{"compound": "2H-aluminum nitride", "system": "at 20 GPa", "method": "GGA-PBEsol", "volume strain ε_V [%]": -8.093}
{"compound": "LaGa₂", "space_group": "P6/mmm", "method": "PBE+rVV10L", "electronic density of states near the Fermi level (within about 0.2 eV) [states/eV per atom]": 0.535, "⟨v_F⟩ [10⁵ m/s]": 4.697}